{"compound": "IrRu3", "space_group": "P63/mmc", "method": "r2SCAN meta-GGA", "density [g/cm³]": 15.06, "mean distance to the nearest neighbour [Å]": 2.652, "lattice constant a [Å]": 5.425, "lattice constant c [Å]": 4.287, "mean distance from the Ir site to its 12 nearest neighbours [Å]": 2.686}